Simulation summary

* B-doped SiGe (F-43m, 2.2×10²⁰ cm⁻³, 0.926% of Si sites substituted), ordered alloy, periodically repeated neutral dopants, lattice constants fixed at the undoped r2SCAN values, no SOC: r2SCAN (remark: the same calculation in HSE06 missed its lab check) calculated Δ(E_C − E_V) on doping for the host-like band edges -0.008 eV
* hydroxylated α-cristobalite SiO₂(101) with 4.9 single silanols per nm², reaction O-Mg(C5H5)* + NH3 → O-Mg(NH2)* + CpH (co-reactant's ligand exchange; following O-H* + MgCp2 → O-Mg(C5H5)* + CpH; the grafted Mg is bonded to one O and one OH of the surface), lateral cell area of 1.63 nm²: transition-state theory on RPBE//r2SCAN+rVV10 (remark: r2SCAN+rVV10 missed its lab check on barriers) log10 of the reaction rate per free site in s⁻¹ from the gas at 1 Torr and 200 °C -3.7, log10 of the reaction rate per free site in s⁻¹ from the gas at 1 Torr and 300 °C -2.7, log10 of the reaction rate per free site in s⁻¹ from the gas at 1 Torr and 400 °C -1.9, lg(k/s⁻¹), adsorbed state → TS, at 100 °C -1.5, lg(k/s⁻¹), adsorbed state → TS, at 200 °C 1.5, lg(k/s⁻¹), adsorbed state → TS, at 300 °C 3.5